Computed values

H2O adsorbed on hydroxylated monoclinic HfO2(001), with 7.6 bridging OH per nm², coverage 0.95 per nm², intact / RPA+rSE@PBEsol//r2SCAN+rVV10 (remark: not checked against measurements) / E$_{ad}$ (negative values indicate attraction to the surface) -1.00 eV
SiO$_{2}$ glass with six Si atoms per OH group (represented by Si$_{36}$O$_{75}$H$_{6}$), reaction Si-OH + H2 → Si-H + H2O of one molecule with one Si-OH bond, at one 1.62 Å bond picked for a low transition state, with the attacked Si bonded to 4 O, and the leaving O to 1 H and 1 Si at an angle of 118° to the bond / r2SCAN on r2SCAN+rVV10 geometries (remark: barely checked against measurements; the glass is a bond-switching model; probably about 0.2 eV too low, to judge by coupled cluster on molecules) / energy of the transition state with respect to the separated reactants (free molecule and glass) 2.28 eV / activation energy relative to the molecule's lowest-energy state next to the bond 2.16 eV
pristine RuAl (110) facet, C atom (bonded to O and W, and to 2 Ru and Al of the surface; one of 3 alike) of intact adsorbed W(CO)6, coverage 1.00 per nm² / PBEsol ΔSCF on r2SCAN+rVV10 geometries (remark: its lab check passed, but had no case like this; at best metastable, as a reacted form is lower) / BE(C 1s) relative to the Fermi edge with single-line experimental calibration 285.58 eV
β-Si3N4(0001) with 6.0 NH2 and 6.0 NH per nm², reaction N-H* + N-Hf(NEtMe)3* → (N)2Hf(NEtMe)2* + HNEtMe (later ligand exchange; following N-H* + Hf(NEtMe)4 → N-Hf(NEtMe)3* + HNEtMe; the grafted Hf is bonded to one NH and one NH2 of the surface), 1.50 nm² cell / r2SCAN+rVV10 / TS distance between the H and N atoms that become bonded 1.34 angstrom / d(N–H) at the TS (bond cleaved) 1.26 angstrom / d(Hf–N) at the TS (bond cleaved) 2.37 angstrom / lower bound on the TS imaginary frequency 1161 cm^-1
gas-phase dissociative electron attachment e⁻ + ZrCp(NMe2)3 → ZrCp(NMe2)2⁻ + NMe2 / ωB97M-V//ωB97X-D3(BJ) (remark: not checked against measurements; a ground state's spin is unsure) / thermochemical reaction threshold ΔE(0 K) 3.55 eV
dimerized Ge(100)-(2×1) slab with one Ge–OH and one Ge–H bond per dimer (all Ge–OH on the same side of the row), band of the rock of CH3 bonded to N (the 2nd highest in wavenumber of 3 such; 3 modes per cell) at the reacting site after the step O-H* + Hf(NMe2)4 → O-Hf(NMe2)3* + HNMe2, 1.3 nm² cell / r2SCAN+rVV10 (remark: not checked against measurements; this method's intensities are noisy on Si and Ge, and weak ones by twofold or more; the product may have lower forms) / infrared band strength per cell for out-of-plane polarisation 1.7 km/mol
bare rutile SnO2(110), reaction HfCl4 → HfCl3* + Cl* (dissociative adsorption), 1.29 nm² cell / transition-state theory on rev-vdW-DF2//r2SCAN+rVV10 (remark: r2SCAN+rVV10 missed its lab check on barriers; sensitive to the slab's thickness; the saddle may be that of another motion) / log10[k(100 °C)/s⁻¹], starting from the adsorbed state 8.1 / log10[k(200 °C)/s⁻¹], starting from the adsorbed state 9.2 / log10[k(300 °C)/s⁻¹], starting from the adsorbed state 9.9 / log10[k(400 °C)/s⁻¹], starting from the adsorbed state 10.4
NiHg$_{4}$ in Im$\bar{3}$m, r2SCAN structure / DFT-r2SCAN / ballistic conductance per unit area across the (001) plane 0.280 ×10¹⁵ S/m² / ballistic conductance per unit area across the (110) plane 0.297 ×10¹⁵ S/m² / ballistic conductance per unit area across the (111) plane 0.315 ×10¹⁵ S/m²
the reaction SiHBr* → SiH* + Br* on Si-terminated ZrSi2(021) (axes c < a < b) / optB88-vdW//rev-vdW-DF2 (remark: the same calculation in rev-vdW-DF2 missed its lab check) / intrinsic activation energy of the surface step, from the adsorbed reactant 0.25 eV
the reaction CO2* → CO* + O* on Al-terminated γ-TiAl(110) / RPBE//rev-vdW-DF2 (remark: not checked against measurements) / surface reaction energy ΔE, each adsorbate in its own cell -1.48 eV
an isolated pair of neutral Co and Rh atoms, lowest electronic state found, relative to the separate atoms / scalar-relativistic ωB97M-V (remark: not checked against measurements) / E$_{int}$ at R = 0.7 Å 548.4 eV / E$_{int}$ at R = 0.8 Å 311.0 eV / E$_{int}$ at R = 0.9 Å 183.4 eV / E$_{int}$ at R = 1 Å 110.3 eV / E$_{int}$ at R = 1.1 Å 66.68 eV / E$_{int}$ at R = 1.2 Å 40.16 eV
Sc$_{3}$TlB in Pm$\bar{3}$m / DFT-r2SCAN / a 4.675 angstrom [lab value: a = 4.52 Å (antiperovskite)]
gaseous PHF, name: fluorohydridophosphorus / ωB97X-D3(BJ) / zero-point energy correction 0.261 eV
subsurface interstitial H under the ferromagnetic Co(0001) surface, 2.1 H atoms/nm², most stable site 2.15 to 4.3 Å deep / RPBE on rescaled rev-vdW-DF2 geometries (remark: the same calculation in rev-vdW-DF2 missed its lab check on pure metals) / absorption energy per H atom with respect to H$_{2}$ gas (negative when exothermic) 0.26 eV / relative energy vs. surface H 0.65 eV
Hf$_{0.5}$Zr$_{0.5}$O$_{2}$ in the tetragonal P42/nmc structure with Zn replacing 3.12% of the cations, charge-balanced by vacancies on 1.56% of the O sites, stress-free, one quasi-random Zr16Hf15ZnO63 cell / DFT-r2SCAN (remark: not checked against measurements) / direction-averaged optical permittivity 4.86
zinc-blende gallium phosphide in F$\bar{4}$3m, Zn–H defect pair (Zn$_{\mathrm{Ga}}$–H$_{\mathrm{i}}$), charge 0, C3v symmetry, local vibrational mode: the 4th highest of 4, mostly of atoms other than the defect's H, in a phonon gap / DFT-r2SCAN / fractional contribution to the mode kinetic energy from a P neighbour 1.41 Å away from the H of the defect 0.68 / mode kinetic energy fraction on the larger contributor of 2 nearby Ga atoms 0.07 / squared amplitude of the normalized mass-weighted eigenvector on a nearby Ga atom (smaller value of 2 such atoms) 0.05 / fractional contribution to the mode kinetic energy from a Zn neighbour 1.87 Å away from the H of the defect 0.03
gaseous RuCpCl(CO)2⁺, doublet, cation of: dicarbonylchloro(cyclopentadienyl)ruthenium / ωB97X-D3(BJ) / C–Ru–Cp(centroid) angle 125 degrees / Cl–Ru–Cp(centroid) angle 125 degrees
B1-phase AlN with B occupying 16.7% of cation sites, stress-free, one quasi-random Al40B8N48 cell / DFT (LDA) (remark: the same calculation in r2SCAN+rVV10 missed its lab check) / E − E$_{wz}$ 318.8 meV per formula unit
α-tin monoxide, H–H defect pair (H$_{\mathrm{i}}$–H$_{\mathrm{i}}$), charge +2, atom: Sn with 3 O at 2.11 to 2.22 Å, 2.5 Å from the defect / HSE06 ΔSCF on r2SCAN geometries (remark: such values missed their lab check, which had only other elements) / Sn 3d XPS chemical shift relative to the defect-free host 0.49 eV
Ca2InN in Cmcm, r2SCAN structure, axes a < c < b / DFT-PBEsol / average Fermi velocity 5.06 ×10⁵ m/s
gas-phase reaction SbH2(OH) → SbH + H2O / ωB97M-V//PBE0-D3(BJ) in PySCF (remark: not checked against measurements; the products need a change of spin) / ΔH‡ (298 K), one step 204.8 kJ mol⁻¹
the transition state of the gas-phase protolysis SiH3N(CH3)2 + HCOOH → SiH3OCHO + HN(CH3)2, singlet path / ωB97X-D3(BJ) / d(H–N) of the forming bond 1.25 angstrom / Mayer bond order of the developing hydrogen–nitrogen bond 0.50
tetragonal lead titanate in P4mm, Mg substitutional on Ti (Mg$_{\mathrm{Ti}}$), with the pure elements as reservoirs / DFT-HSE06 (remark: a hybrid suits this metal reservoir poorly; not checked against measurements) / formation energy for E$_{F}$ in the middle of the band gap 3.03 eV / thermodynamically stable charge state at E$_{F}$ = E$_{VBM}$ + E$_{g}$/2 -2 e / ΔE$_{f}$(q = -2) with the Fermi energy at the VBM 6.18 eV
Si–O bond cleavage in Si(OH)$_{2}$F-OSi(OH)$_{3}$ (SiO$_{2}$ cluster model) by HF$_{2}$⁻ and NH$_{4}$⁺ in aqueous solution, 3 further explicit waters, etchant at 1 mol/L, its parts already together, associative path / r2SCAN-D4/SMD//B3LYP-D4 (remark: this method missed its lab check) / ΔG of the reactant complex vs. separated reactants (25 °C) -6.3 kJ mol⁻¹ / activation free energy from the separated reactants to the first transition state (Si–F bond formation) at 25 °C 13.3 kJ mol⁻¹ / G$_{rel}$ of the 1st intermediate (adduct, T = 25 °C, referenced to separated reactants) -2.3 kJ mol⁻¹ / G(INT2, adduct) − G(separated reactants) at 25 °C 29.0 kJ mol⁻¹ / free energy of the third transition state (Si-O bond breaking) with respect to the isolated reactants at 25 °C 34.5 kJ mol⁻¹ / relative free energy of the product complex (PC) at 25 °C, with the sum of the isolated reactants set to zero -16.2 kJ mol⁻¹